Computed values

Within RPBE//rev-vdW-DF2, C2H5 adsorbed on Ru(0001) precovered with 1.3 cod per nm² (1.59 nm² cell, cod: 1,5-cyclooctadiene) (remark: the same calculation in rev-vdW-DF2 missed its lab check on clean surfaces; the clean surface's cell may differ in width) is found to have an adsorption energy penalty vs. the clean surface (positive = weaker binding) of 0.28 eV.
Within ωB97M-V/SMD//B3LYP-D4, NH3-assisted hydrolysis of the Si–N bond in the silicon nitride cluster model Si(NHSiH3)2(NH2)-NH2 in aqueous solution (3 additional explicit water molecules, 1 M etchant, associative mechanism) (remark: this method missed its lab check) is found to have an E_elec(PC) rel. to isolated reactants of -89.3 kJ mol⁻¹.
An O atom (neighbours Zn at 1.99 Å (which has 4 O), Zn at 2.03 Å (4 O), Zn at 2.05 Å (4 O), In at 2.11 Å (5 O)) in amorphous oxide with a metal composition of In:Ga:Zn = 1:3:2 (non-defective cell, melt-quench realization 5, spectrum broadened by 1 eV, photon energies calibrated using the experimental ZnO peak) was studied in r2SCAN with half a core hole (remark: not checked against measurements; a learned potential made the glass), where its X-ray absorption cross-section σ at O K-edge peak 1 of 3 equals 0.86 Mb, its O K-edge absorption cross section at the 2nd of 3 peaks equals 1.09 Mb and its O K-edge XANES peak cross-section (peak 3 of 3) equals 0.51 Mb.
Migration of the Pt interstitial in Mo2C (Pbcn) (b > c > a) was studied in r2SCAN, where its QTAIM charge of Pt in the ground-state configuration equals -0.86 e, its local magnetic moment on Pt in the most stable configuration equals 0 Bohr magnetons, its defect-induced volume change upon relaxation, lowest-energy state equals 18.9 Å^3, its minimum Pt-C distance in the ground state equals 2.30 Å and its minimum Pt-Mo distance in the ground state equals 2.35 Å.
Within rev-vdW-DF2//r2SCAN+rVV10, the reaction O-H* + Ti(NMe2)4 → O-Ti(NMe2)3* + HNMe2 (first ligand exchange) on 4H-SiC(0001) with 1 ML OH (one per top Si atom) (0.98 nm² supercell) (remark: not checked against measurements; includes a rearrangement after desorption; on the hexagonally stacked one of this polytype's two terraces) is found to have an E_des (product) of -0.26 eV.
An In atom (bonded to 5 O; to 6 O without the defect; 2.30 Å from the defect) at interstitial H (charge -1; as a hydroxyl; nearest metals Ga at 2.3 Å, In at 2.3 Å, In at 2.6 Å, In at 2.9 Å and Ga at 2.9 Å) in amorphous oxide with a metal composition of In:Ga:Zn = 3:2:1 was studied in r2SCAN (remark: not checked against measurements; a learned potential made the glass; it may ionize in a larger cell; metals trap two of the electrons, and in HSE06 such forms are almost never as stable as charge +1; without the cell's charged background, about 0.2 eV higher per unit of positive charge; with the core hole its sign may differ), where its In 1s XPS binding energy shift (initial-state approximation) referenced to the mean of all In sites in the defect-free film equals -0.12 eV and its defect-induced initial-state shift in the In 1s binding energy of the same atom equals -0.12 eV.
Within LAK on r2SCAN geometries, an O atom (bonded to 1 Ga and 2 Zn at 1.81 to 1.95 Å) in a-GaZnO (Ga:Zn = 1:5) (melt-quench model no. 3, without defects) (remark: such values missed their lab check; a learned potential made the glass) is found to have a C_Q (e²qQ/h) of ¹⁷O of -4.42 MHz.
Within PBEsol on HSE06 geometries, a Cr-on-Ga substitution in zinc-blende GaAs (F-43m) (charge -1, spin 2, about Cs symmetry, nucleus: Ga with 4 As at 2.43 to 2.47 Å, 3.99 Å from the atom with the most spin, mean of 2 alike) (remark: the isotropic part lacks core polarization) is found to have a ⁶⁹Ga isotropic hyperfine coupling of 46.4 MHz and a b(⁶⁹Ga) (axial hf term, A∥ = a + 2b) of 0.53 MHz.
N at a substitutional site adjacent to Bi at a substitutional site in alpha-Ge (ground-state configuration in each charge state) was studied in DD-r2SCAN, where its defect relaxation volume for q = 0 equals -7.2 Å^3, its slope of the defect formation energy versus biaxial strain in the (001) plane (tensile positive) for charge state 0 equals 43 meV/%, its dE_f/dε for uniaxial stress ∥ [110] (ε > 0 in tension, q = 0, min. over orientations) equals -41 meV/% and its strain sensitivity of the defect formation energy under [110] uniaxial tensile stress, signed maximum over orientations (q = 0) equals 83 meV/%.
Au on Si's site next to Se on Si's site in diamond cubic Si (Fd-3m) (net spin 2 μB at charge +1 and 1 μB at charge 0) was studied in HISS (remark: the spin is unsure; such barriers missed their lab check, and real ones can be far lower), where its Marcus-theory energy barrier to electron capture, initial charge +1 equals 0.44 eV and its ΔE_b for h⁺ capture (Marcus), initial charge state 0 equals 0.36 eV.
a single N atom adsorbed on Ir(110) was studied in transition-state theory on PBEsol (remark: the same calculation in r2SCAN+rVV10 missed its lab check on barriers), where its rate constant k_hop(25 °C) per path, second easiest direction equals 4.7e-08 s⁻¹, its rate constant k_hop(100 °C) per path, second easiest direction equals 0.00057 s⁻¹, its rate constant k_hop(250 °C) per path, second easiest direction equals 26 s⁻¹ and its rate constant k_hop(400 °C) per path, second easiest direction equals 10000 s⁻¹.
F bound to the V vacancy in VSi2 (P6222) (nearest neighbors of F: 3 Si) was studied in r2SCAN, where its minimum F-Si distance equals 1.77 Å and its off-center displacement of F from the vacancy at the nearest ideal V site equals 1.09 Å.
Within ωB97M-V/SMD//B3LYP-D4, the aqueous oxidation of the Si-Si bond of Si(OH)2-Si on an edge of a ten-atom cage cut from silicon and capped with H, as on a (100) face (a cluster model of silicon) by H2O2 with NH3 (3 further explicit waters, etchant at 1 mol/L, its parts already together, multistep oxidation) (remark: this method missed its lab check) is found to have an electronic energy ΔE of the prereaction complex referenced to the free reactants of -58.2 kJ mol⁻¹, an electronic energy of the first saddle point (Si–O bond formation) measured from the separated reactants of -32.4 kJ mol⁻¹, an E_elec rel. to isolated reactants (INT, adduct) of -54.1 kJ mol⁻¹, a ΔE_TS2 vs. isolated reactants, Si-O formation + Si-Si scission + O-O scission + H transfer of -31.3 kJ mol⁻¹ and an E_elec(PC) rel. to isolated reactants of -575.1 kJ mol⁻¹.
An O atom (neighbours In at 2.17 Å (which has 5 O), In at 2.21 Å (6 O), In at 2.21 Å (5 O), In at 2.23 Å (6 O)) in amorphous oxide with a metal composition of In:Ga:Zn = 2:3:1 (non-defective cell, melt-quench realization 7, spectrum broadened by 1 eV, photon energies calibrated using the experimental ZnO peak) was studied in r2SCAN with half a core hole (remark: such values missed their lab check; a learned potential made the glass), where its E_onset (O K-edge, σ = 0.25 Mb) equals 531.24 eV, its centre of gravity of the oxygen K-edge X-ray absorption spectrum over 528–548 eV equals 538.60 eV, its O K-edge XANES peak energy (peak 1 of 3) equals 532.8 eV, its energy of the 2nd of 3 maxima in the oxygen K-edge X-ray absorption spectrum equals 537.2 eV and its O K-edge XANES peak position (peak 3 of 3) equals 540.1 eV.
A fluorine divacancy in CaF2 (Fm-3m) (ground-state configuration in each charge state) was studied in HSE06 (remark: the supercell may bias an open shell's anisotropy; not checked against measurements), where its biaxial strain coefficient of the defect formation energy ((001) plane, tensile positive), lowest value over all orientations, charge state +1, Fermi energy at the valence-band edge equals -13 meV/%, its biaxial strain coefficient of the defect formation energy ((001) plane, tensile positive), highest value over all orientations, charge state +1, Fermi energy at the valence-band edge equals -12 meV/%, its strain sensitivity of the defect formation energy under [110] uniaxial tensile stress, signed minimum over orientations (q = +1, Fermi level at VBM) equals -7 meV/% and its upper limit over orientations of the formation energy vs. tensile strain slope, uniaxial stress along [110], charge +1, Fermi energy at the valence band edge equals 0 meV/%.
the reaction Ni(tmeda)* → Ni* + tmeda* on Si-terminated NiSi2(111) precovered with 5.2 Cl per nm² (1.15 nm² cell, tmeda: tetramethylethylenediamine) was studied in r2SCAN+rVV10//rev-vdW-DF2 (remark: this method puts whole depositions too far uphill), where its surface reaction energy ΔE, each adsorbate in its own cell equals 0.04 eV.
Within r2SCAN+rVV10, Si2H6 on a fluorinated bixbyite In2O3(111) slab with 3.4 F in bridging sites per nm² (adsorbed without dissociation, 0.56/nm²) (remark: not checked against measurements; at best metastable, as a reacted form is lower in r2SCAN+rVV10; a bond of the surface opens) is found to have a ΔE_ads (negative means binding) of -0.78 eV.
The reaction SiH2(g) + H* → SiH3* (insertion in a surface bond) at a surface N atom on H-covered (000-1) surface of InN (H adatoms at 0.75 per surface atom, 1.30 nm² cell) was studied in RPBE//r2SCAN+rVV10 (remark: not checked against measurements; a higher saddle may lie on the way; a lower path may exist), where its surface reaction barrier from the adsorbed reactant, E_act equals 3.55 eV and its E_a,rev equals 2.99 eV.
An O-site vacancy adjacent to a Si-on-Hf substitution in HfZrO4 (Pc) (at an O site coordinated by 2 Hf and 1 Zr (mean distance 2.11 Å), magnetic moment 0 μB in charge state +2 and 1 μB in charge state +1) was studied in r2SCAN (remark: one charge is never the lowest (negative U); this method missed its lab check), where its E(+/2+) - E_VBM equals 3.38 eV and its E_CBM - E(+/2+) equals 1.09 eV.
the F-43m phase of SiGe with Cd-for-Ge substitution at 6.25% of the Ge positions (doping level 1.5×10²¹ cm⁻³) (non-SOC calculation, ordered alloy host at its undoped r2SCAN lattice constants, periodic neutral impurity array) was studied in TASK on r2SCAN geometries (remark: not checked against measurements), where its Fermi level position below the VBM in a rigid-band model of the undoped host with the same number of holes equals 0.744 eV and its rigid-band DOS at E_F of the host at the same p-type carrier concentration equals 7e+21 per eV per cm³.
Within PBEsol on HSE06 geometries, Ni on C's site in C (Fd-3m) (charge -2, spin 1, about C3v symmetry, nucleus: C with 4 C at 1.48 to 1.56 Å, 2.51 Å from the atom with the most spin, mean of 3 alike) is found to have an isotropic ¹³C hyperfine coupling constant of 6.17 MHz, a ¹³C anisotropic hyperfine parameter b (A∥ = a + 2b) of 0.97 MHz and a net spin within the atom's Voronoi cell of 0.014 electrons.
A Zn atom (neighbours O at 1.94, 1.97 and 2.03 Å; H at 1.72 Å; nearest metal Ga at 2.76 Å; 1.72 Å from the defect) at an O vacancy holding one H (charge +1; as H on metal; the missing O was bonded to 1 Ga and 3 Zn; nearest metals Zn at 1.9 Å, Zn at 1.9 Å, Ga at 2.0 Å, Zn at 2.4 Å and Zn at 3.7 Å) in amorphous Ga-Zn oxide (Ga:Zn = 1:1) was studied in LAK ΔSCF on r2SCAN geometries (remark: not checked against measurements; a learned potential made the glass; without the cell's charged background, about 0.2 eV higher per unit of positive charge), where its Zn 2p chemical shift in binding energy, referenced to the average of all Zn sites in the defect-free film equals 0.65 eV.
self-trapped holes (a peroxide at charge +2) in amorphous Ga-Zn oxide (Ga:Zn = 2:1) was studied in r2SCAN (remark: a learned potential made the glass; not checked against measurements, and a related check on crystals missed), where its site-to-site spread (1σ) in the +2/0 transition level for sites at the top of the valence band equals 0.16 eV and its site-to-site standard deviation of the +2/0 thermodynamic transition level measured from the valence band maximum (sites at the valence band edge) equals 0.20 eV.
Within harmonic transition-state theory on RPBE//rev-vdW-DF2, I transfer from adsorbed SiI4 to the Mo/Si-terminated tetragonal MoSi2(110) surface to give SiI3* and I* (remark: the barrier may be too low, as DFT didn't follow the whole path) is found to have a log10 of the forward rate constant in s⁻¹ at 200 °C of 9.5, a log10 of the forward rate constant in s⁻¹ at 300 °C of 10.0, a log10 of the forward rate constant in s⁻¹ at 400 °C of 10.4, a log10 of the site-normalized backward rate constant in s⁻¹ at unit coverages, 300 °C of 2.3 and a log10 of the reactive sticking coefficient at 300 °C of 0.0.